Formula, Symmetry, System, Method, "Distance from the Cu atom to its nearest neighbour, S (charge -1) [Å]", Displacement of the Cu atom from the lattice site (charge -1) [Å]
galena (PbS), Fm-3m, Cu on Pb's site, HSE06, 2.31, 1.31